DFT results

AgNbO6Te in P-31c by r2SCAN + SOC (remark: The undoped crystal's own electrons and holes change the coefficient by 10 μV/K or more up to 10¹⁸ per cm³ at 600 K and up to 10¹⁹ at 900 K, and the second set's often at heavier doping and lower temperature too. Those values, of which some even have their sign reversed, hang on the gap, and on giving electrons and holes the same relaxation time. r2SCAN usually makes a gap too narrow. HSE06 gives these bands a gap of 1.99 eV) => intrinsic Seebeck coefficient along the a axis at 600 K -627 uV/K, intrinsic Seebeck coefficient along the a axis at 900 K -469 uV/K, Sc (undoped, 600 K) 645 uV/K, Sc (undoped, 900 K) 519 uV/K